Formula & Space group & System & Functional & Remark & Electron effective mass [m_0] \\
\hline
SnTiSr₂O₆ & I4/m & - & optB88-vdW & - & 0.52 \\
Al₂GaN₃ & P3m1 & - & LDA & doubtful & 0.38 \\
AlGa₂As₃ & Imm2 & +1.6% uniaxial strain parallel to [010] & GLLB-SC & - & 0.06 \\
Sc3Ga3WO12 & R3 & on the lattice of In3Ga3WO12 & revTPSS & doubtful & 4.31 \\
Al₂InSc₂N₅ & R3̄m & (0001)-plane biaxial strain: +4.5% & PBEsol & - & 0.44 \\
ordered Cd₀.₂₅Zn₀.₇₅F₂ & C2/m & - & PBEsol & - & 0.42 \\
YInN2 & R-3m & - & PBE & - & 0.19 \\
InLiCs₂Cl₆ & P4/mmm & +1.6% biaxial strain in (001), no Poisson relaxation & PBEsol & doubtful: the differences between the cells may be largely numerical noise or rounding & 0.62 \\
CdPbS₂ & P3m1 & in the unit cell of PbCdSe₂ & LDA & - & 0.29 \\
HfSiC₂ & P3m1 & in the unit cell of TiSiC₂ & PBE & - & 0.73 \\
ZrSiC₂ & P6₃mc & -2.25% uniaxial strain parallel to [0001] & r2SCAN & - & 0.52 \\
Ti₂LuRbO₆ & Amm2 & - & PBEsol+U & - & 1.64 \\